low-density a-InGaZnO₄ (ρ = 5.53 g/cm³), Zn atom (with a share of the trapped electrons; neighbours O at 1.84, 2.06 and 2.11 Å; nearest metal In at 2.43 Å; 3.86 Å from the defect) at an O vacancy holding one H (charge -1; as H on metal; the missing O was bonded to 3 In and 1 Ga; nearest metals Ga at 1.9 Å, In at 2.6 Å, In at 2.7 Å, In at 3.1 Å and Ga at 3.2 Å); r²SCAN (remark: not checked against measurements; a learned potential made the glass; metals trap two of the electrons, and in HSE06 such forms are almost never as stable as charge +1; includes a lasting rearrangement of the glass; without the cell's charged background, about 0.2 eV higher per unit of positive charge; with the core hole its sign may differ); initial-state Zn 1s binding-energy shift (relative to its element's mean in the defect-free film): 0.49 eV; initial-state Zn 1s binding-energy shift (relative to the same atom without the defect): 0.09 eV
amorphous In-Zn oxide (In:Zn = 1:5), Zn atom (bonded to 4 O; 3.91 Å from the defect) at interstitial H (charge -1; as H on metal; nearest metals Zn at 1.6 Å, Zn at 1.7 Å, Zn at 2.7 Å, Zn at 2.8 Å and In at 2.8 Å); r²SCAN (remark: not checked against measurements; a learned potential made the glass; usually not the lowest form at this charge; without the cell's charged background, about 0.2 eV higher per unit of positive charge; with the core hole its sign may differ); initial-state Zn 1s binding-energy shift (relative to its element's mean in the defect-free film): 0.28 eV; initial-state Zn 1s binding-energy shift (relative to the same atom without the defect): -0.04 eV
amorphous In-Ga-Zn oxide (In:Ga:Zn = 5:1:6), Zn atom (bonded to 4 O; 3.37 Å from the defect) at interstitial H (charge +1; as a hydroxyl; nearest metals Zn at 2.4 Å, Zn at 2.5 Å, In at 2.5 Å, Zn at 2.5 Å and Ga at 2.6 Å); r²SCAN (remark: not checked against measurements; a learned potential made the glass; without the cell's charged background, about 0.2 eV higher per unit of positive charge; with the core hole its sign may differ); initial-state Zn 1s binding-energy shift (relative to its element's mean in the defect-free film): 0.31 eV; initial-state Zn 1s binding-energy shift (relative to the same atom without the defect): 0.08 eV
amorphous In-Ga-Zn oxide (In:Ga:Zn = 1:1:2), Zn atom (bonded to 4 O; 3.54 Å from the defect) at an O vacancy holding one H (charge -1; as H on metal; the missing O was bonded to 1 In, 1 Ga and 2 Zn; nearest metals Zn at 2.0 Å, Ga at 2.0 Å, In at 2.1 Å, Zn at 2.3 Å and Zn at 3.4 Å); r²SCAN (remark: not checked against measurements; a learned potential made the glass; it may ionize in a larger cell; metals trap two of the electrons, and in HSE06 such forms are almost never as stable as charge +1; without the cell's charged background, about 0.2 eV higher per unit of positive charge; with the core hole its sign may differ); initial-state Zn 1s binding-energy shift (relative to its element's mean in the defect-free film): 0.05 eV; initial-state Zn 1s binding-energy shift (relative to the same atom without the defect): 0.35 eV
amorphous In-Zn mixed oxide with a molar In-to-Zn ratio of 1:3, Zn atom (bonded to 5 O; 2.56 Å from the defect) at interstitial H (charge +1; as a hydroxyl; nearest metals Zn at 2.3 Å, Zn at 2.4 Å, Zn at 2.4 Å, Zn at 2.6 Å and Zn at 2.6 Å); r²SCAN (remark: not checked against measurements; a learned potential made the glass; without the cell's charged background, about 0.2 eV higher per unit of positive charge; with the core hole its sign may differ); initial-state Zn 1s binding-energy shift (relative to its element's mean in the defect-free film): -0.05 eV; initial-state Zn 1s binding-energy shift (relative to the same atom without the defect): 0.09 eV
a-InGaZnO (In:Ga:Zn = 3:1:2), Zn atom (neighbours O at 1.89, 2.03 and 2.08 Å; H at 1.63 Å; nearest metal Ga at 2.99 Å; 1.63 Å from the defect) at an O vacancy holding two H (charge 0; as two H on metals; the missing O was bonded to 1 In, 1 Ga and 2 Zn; nearest metals Zn at 1.9 Å, Ga at 1.9 Å, Zn at 2.2 Å, In at 2.8 Å and Ga at 3.4 Å); r²SCAN (remark: not checked against measurements; a learned potential made the glass; with the core hole its sign may differ); initial-state Zn 1s binding-energy shift (relative to its element's mean in the defect-free film): 0.33 eV; initial-state Zn 1s binding-energy shift (relative to the same atom without the defect): 0.31 eV
amorphous In-Zn mixed oxide with a molar In-to-Zn ratio of 1:1, Zn atom (bonded to 4 O; to 5 O without the defect; 2.57 Å from the defect) at an O vacancy (charge 0; the missing O was bonded to 2 In and 3 Zn; nearest metals Zn at 1.7 Å, In at 2.0 Å, Zn at 2.2 Å, Zn at 2.6 Å and In at 2.6 Å); r²SCAN (remark: not checked against measurements; a learned potential made the glass; with the core hole its sign may differ); initial-state Zn 1s binding-energy shift (relative to its element's mean in the defect-free film): 0.28 eV; initial-state Zn 1s binding-energy shift (relative to the same atom without the defect): 0.20 eV
a-InGaZnO (In:Ga:Zn = 4:2:3), Zn atom (bonded to 4 O; 3.49 Å from the defect) at an O vacancy (charge 0; the missing O was bonded to 2 In and 2 Ga; nearest metals Ga at 1.5 Å, Ga at 1.9 Å, In at 2.4 Å, In at 2.5 Å and Zn at 3.5 Å); r²SCAN (remark: not checked against measurements; a learned potential made the glass; it may ionize in a larger cell; with the core hole its sign may differ); initial-state Zn 1s binding-energy shift (relative to its element's mean in the defect-free film): 0.07 eV; initial-state Zn 1s binding-energy shift (relative to the same atom without the defect): 0.12 eV
a-InGaZnO (In:Ga:Zn = 2:1:1), Zn atom (bonded to 4 O; 3.08 Å from the defect) at an O vacancy (charge 0; the missing O was bonded to 2 In, 1 Ga and 1 Zn; nearest metals Ga at 1.7 Å, In at 2.0 Å, In at 2.2 Å, Zn at 2.2 Å and Zn at 3.1 Å); r²SCAN (remark: not checked against measurements; a learned potential made the glass; it may ionize in a larger cell; with the core hole its sign may differ); initial-state Zn 1s binding-energy shift (relative to its element's mean in the defect-free film): 0.38 eV; initial-state Zn 1s binding-energy shift (relative to the same atom without the defect): -0.01 eV
a-InGaZnO (In:Ga:Zn = 4:1:1), Zn atom (bonded to 5 O; 3.61 Å from the defect) at an O vacancy holding two H (charge 0; as two H on metals; the missing O was bonded to 2 In, 1 Ga and 1 Zn; nearest metals Ga at 2.0 Å, In at 2.4 Å, Zn at 2.4 Å, In at 2.5 Å and In at 3.2 Å); r²SCAN (remark: not checked against measurements; a learned potential made the glass; with the core hole its sign may differ); initial-state Zn 1s binding-energy shift (relative to its element's mean in the defect-free film): -0.01 eV; initial-state Zn 1s binding-energy shift (relative to the same atom without the defect): -0.06 eV
amorphous Ga-Zn oxide (Ga:Zn = 1:2), Zn atom (bonded to 4 O; 2.61 Å from the defect) at interstitial H (charge +1; as a hydroxyl; nearest metals Zn at 2.3 Å, Zn at 2.4 Å, Ga at 2.5 Å, Zn at 2.5 Å and Zn at 2.6 Å); r²SCAN (remark: not checked against measurements; a learned potential made the glass; without the cell's charged background, about 0.2 eV higher per unit of positive charge; with the core hole its sign may differ); initial-state Zn 1s binding-energy shift (relative to its element's mean in the defect-free film): -0.13 eV; initial-state Zn 1s binding-energy shift (relative to the same atom without the defect): 0.24 eV
amorphous Ga-Zn mixed oxide with a molar Ga-to-Zn ratio of 1:1, Zn atom (bonded to 4 O; 3.17 Å from the defect) at an O vacancy holding one H (charge -1; as H on metal; the missing O was bonded to 3 Ga; nearest metals Ga at 1.8 Å, Ga at 1.9 Å, Ga at 2.3 Å, Zn at 3.1 Å and Zn at 3.2 Å); r²SCAN (remark: not checked against measurements; a learned potential made the glass; metals trap two of the electrons, and in HSE06 such forms are almost never as stable as charge +1; without the cell's charged background, about 0.2 eV higher per unit of positive charge; with the core hole its sign may differ); initial-state Zn 1s binding-energy shift (relative to its element's mean in the defect-free film): 0.33 eV; initial-state Zn 1s binding-energy shift (relative to the same atom without the defect): -0.04 eV
amorphous Ga-Zn mixed oxide with a molar Ga-to-Zn ratio of 1:5, Zn atom (bonded to 4 O; 3.56 Å from the defect) at an O vacancy holding one H (charge -1; as H on metal; the missing O was bonded to 4 Zn; nearest metals Zn at 1.8 Å, Zn at 1.8 Å, Zn at 2.2 Å, Zn at 2.7 Å and Zn at 3.3 Å); r²SCAN (remark: not checked against measurements; a learned potential made the glass; metals trap two of the electrons, and in HSE06 such forms are almost never as stable as charge +1; without the cell's charged background, about 0.2 eV higher per unit of positive charge; with the core hole its sign may differ); initial-state Zn 1s binding-energy shift (relative to its element's mean in the defect-free film): 0.02 eV; initial-state Zn 1s binding-energy shift (relative to the same atom without the defect): 0.16 eV
amorphous In-Zn mixed oxide with a molar In-to-Zn ratio of 1:2, Zn atom (bonded to 4 O; 3.54 Å from the defect) at interstitial H (charge -1; as H on metal; nearest metals Zn at 1.6 Å, Zn at 1.8 Å, Zn at 2.3 Å, Zn at 3.1 Å and In at 3.3 Å); r²SCAN (remark: not checked against measurements; a learned potential made the glass; usually not the lowest form at this charge; includes a lasting rearrangement of the glass; without the cell's charged background, about 0.2 eV higher per unit of positive charge; with the core hole its sign may differ); initial-state Zn 1s binding-energy shift (relative to its element's mean in the defect-free film): 0.02 eV; initial-state Zn 1s binding-energy shift (relative to the same atom without the defect): 0.17 eV
a-InGaZnO (In:Ga:Zn = 1:3:2), Zn atom (bonded to 4 O; to 5 O without the defect; 2.31 Å from the defect) at an O vacancy holding one H (charge +1; as H on metal; the missing O was bonded to 1 In, 1 Ga and 2 Zn; nearest metals Ga at 1.7 Å, Zn at 2.1 Å, Zn at 2.3 Å, In at 2.8 Å and Ga at 3.5 Å); r²SCAN (remark: not checked against measurements; a learned potential made the glass; without the cell's charged background, about 0.2 eV higher per unit of positive charge; with the core hole its sign may differ); initial-state Zn 1s binding-energy shift (relative to its element's mean in the defect-free film): 0.57 eV; initial-state Zn 1s binding-energy shift (relative to the same atom without the defect): 0.66 eV
a-InGaZnO (In:Ga:Zn = 1:3:6), Zn atom (bonded to 4 O; 3.23 Å from the defect) at interstitial H (charge -1; as a hydroxyl; nearest metals Zn at 2.4 Å, Ga at 2.4 Å, Zn at 2.6 Å, Ga at 2.9 Å and Zn at 3.2 Å); r²SCAN (remark: not checked against measurements; a learned potential made the glass; it may ionize in a larger cell; metals trap two of the electrons, and in HSE06 such forms are almost never as stable as charge +1; without the cell's charged background, about 0.2 eV higher per unit of positive charge; with the core hole its sign may differ); initial-state Zn 1s binding-energy shift (relative to its element's mean in the defect-free film): -0.09 eV; initial-state Zn 1s binding-energy shift (relative to the same atom without the defect): -0.21 eV